Calculated properties

HSE06 on r2SCAN geometries predicts that an O atom (bonded to 4 In; 3.54 Å from the defect) at interstitial H (charge -1; as a hydroxyl; nearest metals In at 2.8 Å, In at 2.8 Å, In at 3.0 Å, In at 3.0 Å and In at 3.2 Å) in non-crystalline In-Ga oxide of metal composition In:Ga = 2:1 (remark: such values missed their lab check; a learned potential made the glass; metals trap two of the electrons, and in HSE06 such forms are almost never as stable as charge +1; includes a lasting rearrangement of the glass) has a NQCC C_Q for ¹⁷O of 2.01 MHz.
HSE06 on r2SCAN geometries gives an O atom (bonded to 3 In and 1 Ga; 2.48 Å from the defect) at interstitial H (charge -1; as H on metal; nearest metals In at 1.8 Å, Ga at 1.9 Å, Ga at 2.7 Å, Ga at 3.2 Å and In at 3.2 Å) in amorphous In-Ga-Zn oxide (In:Ga:Zn = 2:1:1) (remark: such values missed their lab check; a learned potential made the glass; the structure isn't a minimum in HSE06; usually not the lowest form at this charge; includes a lasting rearrangement of the glass) a NQCC C_Q for ¹⁷O of 3.66 MHz.
DFT-r2SCAN gives an O atom (bonded to 1 In and 3 Zn; 2.59 Å from the defect) at an O vacancy holding one H (charge -1; as H on metal; the missing O was bonded to 1 Ga and 3 Zn; nearest metals Zn at 1.7 Å, Ga at 1.8 Å, Zn at 2.1 Å, Zn at 2.1 Å and Ga at 3.4 Å) in a-InGaZnO (In:Ga:Zn = 1:3:6) (remark: such values missed their lab check; a learned potential made the glass; it may ionize in a larger cell; metals trap two of the electrons, and in HSE06 such forms are almost never as stable as charge +1) a NQCC C_Q for ¹⁷O of 2.97 MHz and an EFG asymmetry parameter η of 0.47.
DFT-r2SCAN predicts that an O atom (neighbours Ga at 1.84 Å (which has 4 O), Zn at 2.01 Å (3 O), Zn at 2.07 Å (4 O), In at 2.23 Å (6 O); 2.29 Å from the defect) at an O vacancy (charge +2; the missing O was bonded to 1 Ga and 2 Zn; nearest metals Zn at 2.0 Å, Ga at 2.4 Å, Zn at 2.7 Å, Zn at 2.8 Å and Ga at 3.3 Å) in a-InGaZnO (In:Ga:Zn = 2:1:3) (remark: such values missed their lab check; a learned potential made the glass; includes a lasting rearrangement of the glass) has a NQCC C_Q for ¹⁷O of -2.61 MHz and an EFG asymmetry parameter η of 0.31.
LAK on r2SCAN geometries gives an O atom (bonded to 2 Ga and 1 Zn; 3.38 Å from the defect) at interstitial H (charge -1; as a hydroxyl; nearest metals Zn at 2.2 Å, Zn at 2.4 Å, Ga at 2.5 Å, Ga at 3.0 Å and Ga at 3.0 Å) in non-crystalline Ga-Zn oxide of metal composition Ga:Zn = 1:1 (remark: such values missed their lab check; a learned potential made the glass; metals trap two of the electrons; includes a lasting rearrangement of the glass) a NQCC C_Q for ¹⁷O of 4.09 MHz.
DFT-r2SCAN gives an O atom (bonded to 3 In and 1 Zn; 2.49 Å from the defect) at an O vacancy with one H 4.2 Å away (charge -1; as H on metal; the missing O was bonded to 1 In and 2 Ga; the metals nearest to the vacant site are Zn at 1.7 Å, In at 1.8 Å, In at 2.3 Å, In at 2.4 Å and Ga at 3.5 Å) in amorphous In-Ga-Zn oxide (In:Ga:Zn = 4:1:1) (remark: such values missed their lab check; a learned potential made the glass; metals trap two of the electrons, and in HSE06 such forms are almost never as stable as charge +1) a NQCC C_Q for ¹⁷O of 1.79 MHz and an EFG asymmetry parameter η of 0.40.
DFT-r2SCAN gives an O atom (bonded to 3 In and 1 Ga; 3.79 Å from the defect) at interstitial H (charge +1; as a hydroxyl; nearest metals In at 2.5 Å, In at 2.6 Å, In at 2.7 Å, Ga at 2.8 Å and Ga at 2.8 Å) in non-crystalline In-Ga oxide of metal composition In:Ga = 1:1 (remark: such values missed their lab check; a learned potential made the glass; includes a lasting rearrangement of the glass; the sign means little, as η is near 1) a NQCC C_Q for ¹⁷O of -2.13 MHz and an EFG asymmetry parameter η of 0.90.
HSE06 on r2SCAN geometries gives an O atom (bonded to 1 In, 1 Ga and 2 Zn; 2.80 Å from the defect) at an O vacancy (charge +2; the missing O was bonded to 2 In, 1 Ga and 1 Zn; nearest metals In at 2.1 Å, Ga at 2.2 Å, In at 2.3 Å, Zn at 2.6 Å and In at 3.2 Å) in a-InGaZnO (In:Ga:Zn = 2:3:1) (remark: such values missed their lab check; a learned potential made the glass; the sign means little, as η is near 1) a NQCC C_Q for ¹⁷O of -3.29 MHz.
DFT-r2SCAN gives an O atom (bonded to 3 Ga; 3.09 Å from the defect) at interstitial H (charge -1; as H on metal; nearest metals Zn at 1.6 Å, Zn at 1.7 Å, Ga at 2.7 Å, Zn at 3.0 Å and Ga at 3.5 Å) in non-crystalline Ga-Zn oxide of metal composition Ga:Zn = 1:2 (remark: such values missed their lab check; a learned potential made the glass; usually not the lowest form at this charge; includes a lasting rearrangement of the glass) a NQCC C_Q for ¹⁷O of 5.89 MHz and an EFG asymmetry parameter η of 0.12.
DFT-r2SCAN gives an O atom (bonded to 1 In, 1 Ga and 1 Zn; 3.16 Å from the defect) at an O vacancy (charge 0; the missing O was bonded to 2 In and 2 Zn; nearest metals Zn at 1.8 Å, In at 1.9 Å, Zn at 2.1 Å, In at 2.4 Å and Ga at 3.4 Å) in a-InGaZnO (In:Ga:Zn = 4:2:3) (remark: such values missed their lab check; a learned potential made the glass; the sign means little, as η is near 1) a NQCC C_Q for ¹⁷O of 4.83 MHz and an EFG asymmetry parameter η of 0.92.
DFT-r2SCAN gives an O atom (bonded to 4 In; 3.75 Å from the defect) at interstitial H (charge +1; as a hydroxyl; nearest metals In at 2.5 Å, In at 2.6 Å, In at 2.7 Å, In at 2.8 Å and In at 2.9 Å) in amorphous In2O3 (remark: such values missed their lab check; a learned potential made the glass) a NQCC C_Q for ¹⁷O of 3.35 MHz and an EFG asymmetry parameter η of 0.43.
DFT-r2SCAN predicts that an O atom (bonded to 3 Ga; 2.90 Å from the defect) at an O vacancy (charge +2; the missing O was bonded to 3 Ga; nearest metals Ga at 1.9 Å, Ga at 2.6 Å, Ga at 2.8 Å, Ga at 3.0 Å and Ga at 3.0 Å) in non-crystalline Ga-Zn oxide of metal composition Ga:Zn = 5:1 (remark: such values missed their lab check; a learned potential made the glass; includes a lasting rearrangement of the glass) has a NQCC C_Q for ¹⁷O of 5.85 MHz and an EFG asymmetry parameter η of 0.28.
HSE06 on r2SCAN geometries gives an O atom (of a hydroxyl; neighbours Ga at 1.99 Å (which has 5 O), Ga at 2.01 Å (5 O); H at 0.966 Å; 0.97 Å from the defect) at interstitial H (charge -1; as a hydroxyl; nearest metals Ga at 2.5 Å, Ga at 2.5 Å, Ga at 2.6 Å, Ga at 3.0 Å and Ga at 3.1 Å) in non-crystalline Ga-Zn oxide of metal composition Ga:Zn = 2:1 (remark: such values missed their lab check; a learned potential made the glass; metals trap two of the electrons; includes a lasting rearrangement of the glass) a NQCC C_Q for ¹⁷O of -7.12 MHz and an EFG asymmetry parameter η of 0.39.
HSE06 on r2SCAN geometries gives an O atom (bonded to 1 In and 2 Ga at 1.84 to 2.10 Å) in amorphous In-Ga oxide (In:Ga = 1:5) (defect-free, quenched sample 6) (remark: such values missed their lab check; a learned potential made the glass) a NQCC C_Q for ¹⁷O of 5.35 MHz.
DFT-r2SCAN gives an O atom (bonded to 3 In at 2.05 to 2.14 Å) in amorphous In-Zn oxide (In:Zn = 2:1) (defect-free, quenched sample 5) (remark: such values missed their lab check; a learned potential made the glass) a NQCC C_Q for ¹⁷O of 5.99 MHz and an EFG asymmetry parameter η of 0.47.
DFT-r2SCAN gives an O atom (bonded to 1 In and 3 Zn; 2.69 Å from the defect) at an O vacancy holding two H (charge 0; as two H on metals; the missing O was bonded to 2 In and 2 Zn; nearest metals Zn at 2.1 Å, Zn at 2.1 Å, In at 2.2 Å, In at 2.8 Å and Zn at 3.2 Å) in non-crystalline In-Zn oxide of metal composition In:Zn = 1:5 (remark: such values missed their lab check; a learned potential made the glass; the sign means little, as η is near 1) a NQCC C_Q for ¹⁷O of -1.49 MHz and an EFG asymmetry parameter η of 0.97.
DFT-r2SCAN predicts that an O atom (bonded to 3 In and 1 Zn; 3.96 Å from the defect) at interstitial H (charge -1; as H on metal; nearest metals Zn at 1.7 Å, In at 1.9 Å, In at 2.2 Å, In at 2.8 Å and In at 3.2 Å) in a-InGaZnO (In:Ga:Zn = 3:1:2) (remark: such values missed their lab check; a learned potential made the glass; usually not the lowest form at this charge) has a NQCC C_Q for ¹⁷O of 2.59 MHz and an EFG asymmetry parameter η of 0.17.
DFT-r2SCAN predicts that an O atom (bonded to 2 In and 1 Zn; 2.90 Å from the defect) at an O vacancy (charge 0; the missing O was bonded to 2 In and 2 Zn; nearest metals In at 1.6 Å, Zn at 1.9 Å, In at 2.2 Å, Zn at 2.7 Å and In at 3.8 Å) in non-crystalline In-Zn oxide of metal composition In:Zn = 5:1 (remark: such values missed their lab check; a learned potential made the glass; it may ionize in a larger cell) has a NQCC C_Q for ¹⁷O of 5.10 MHz and an EFG asymmetry parameter η of 0.30.
HSE06 on r2SCAN geometries gives an O atom (neighbours Ga at 1.85 Å (which has 4 O), Zn at 1.92 Å (4 O), In at 2.06 Å (4 O); 3.03 Å from the defect) at an O vacancy (charge 0; the missing O was bonded to 1 In, 1 Ga and 1 Zn; nearest metals Ga at 1.7 Å, Zn at 1.7 Å, In at 2.9 Å, Ga at 3.1 Å and Ga at 3.2 Å) in amorphous In-Ga-Zn oxide (In:Ga:Zn = 1:2:1) (remark: such values missed their lab check; a learned potential made the glass; includes a lasting rearrangement of the glass) a NQCC C_Q for ¹⁷O of 6.08 MHz and an EFG asymmetry parameter η of 0.63.
HSE06 on r2SCAN geometries gives an O atom (bonded to 2 In and 2 Zn at 1.98 to 2.21 Å) in a-InGaZnO (In:Ga:Zn = 3:2:1) (pristine structure from quench run 6) (remark: such values missed their lab check; a learned potential made the glass) a NQCC C_Q for ¹⁷O of -2.03 MHz.
HSE06 on r2SCAN geometries predicts that an O atom (bonded to 4 Zn at 1.88 to 2.12 Å) in non-crystalline In-Zn oxide of metal composition In:Zn = 1:2 (pristine structure from quench run 3) (remark: such values missed their lab check; a learned potential made the glass) has a NQCC C_Q for ¹⁷O of 2.25 MHz.
HSE06 on r2SCAN geometries predicts that an O atom (bonded to 2 Ga at 1.82 to 1.84 Å) in glassy Ga2O3 (pristine structure from quench run 6) (remark: such values missed their lab check; a learned potential made the glass; the sign means little, as η is near 1) has a NQCC C_Q for ¹⁷O of -5.71 MHz.
DFT-r2SCAN predicts that an O atom (bonded to 4 In; 3.70 Å from the defect) at an O vacancy (charge 0; the missing O was bonded to 2 In and 1 Ga; nearest metals Ga at 1.5 Å, In at 1.8 Å, In at 2.3 Å, Ga at 3.4 Å and Ga at 3.4 Å) in amorphous In-Ga oxide (In:Ga = 1:2) (remark: such values missed their lab check; a learned potential made the glass) has a NQCC C_Q for ¹⁷O of 4.61 MHz and an EFG asymmetry parameter η of 0.32.
DFT-r2SCAN predicts that an O atom (bonded to 1 In and 3 Zn; 3.36 Å from the defect) at an O vacancy (charge 0; the missing O was bonded to 4 Zn; nearest metals Zn at 1.2 Å, Zn at 1.5 Å, Zn at 2.6 Å, Zn at 3.0 Å and Zn at 3.0 Å) in non-crystalline In-Zn oxide of metal composition In:Zn = 1:3 (remark: such values missed their lab check; a learned potential made the glass; it may ionize in a larger cell; includes a lasting rearrangement of the glass) has a NQCC C_Q for ¹⁷O of -3.38 MHz and an EFG asymmetry parameter η of 0.46.